Simulation summary

Calculations on GaNNbTa2 (Cmc2_1) with r2SCAN+SOC (remark: doubtful: it includes the strain energy of another functional's geometry) yield a formation energy referenced to the Cmcm phases of Ta3GaN and Nb3GaN of -4.015 meV/atom.